crystal  symmetry  theory  result
MgCdTe<sub>2</sub>  #122  r2SCAN+rVV10  ρ 4.79 g/cm3; energy relative to competing phases 3 meV atom⁻¹; cohesive energy of the solid 2.81 eV per atom
Sr<sub>5</sub>Al<sub>5</sub>Sn  #187  r2SCAN meta-GGA  ρ 3.62 g/cm3; energy relative to competing phases 1 meV atom⁻¹; cohesive energy of the solid 3.16 eV per atom; D(E<sub>F</sub>) 0.35 per eV per atom
HfZrC<sub>2</sub>  #123  r2SCAN meta-GGA  ρ 9.54 g/cm3; energy relative to competing phases 5 meV atom⁻¹; cohesive energy of the solid 7.88 eV per atom; D(E<sub>F</sub>) 0.12 per eV per atom
Lu<sub>2</sub>V<sub>2</sub>O<sub>7</sub>  #2  r2SCAN+U  ρ 6.10 g/cm3; energy relative to competing phases 58 meV atom⁻¹
YCuTe2  P3m1  r2SCAN+rVV10  ρ 6.10 g/cm3; energy relative to competing phases 29 meV atom⁻¹; cohesive energy of the solid 4.42 eV per atom
RaSi<sub>2</sub>O<sub>5</sub>  #15  r2SCAN meta-GGA  ρ 4.71 g/cm3; energy relative to competing phases -6 meV atom⁻¹; cohesive energy of the solid 6.27 eV per atom
CaYIn  #194  r2SCAN meta-GGA  ρ 4.63 g/cm3; energy relative to competing phases -9 meV atom⁻¹; cohesive energy of the solid 3.38 eV per atom; D(E<sub>F</sub>) 0.15 per eV per atom
Zn<sub>4</sub>Te<sub>3</sub>Se  #215  r2SCAN+rVV10  ρ 5.63 g/cm3; energy relative to competing phases 18 meV atom⁻¹; cohesive energy of the solid 2.71 eV per atom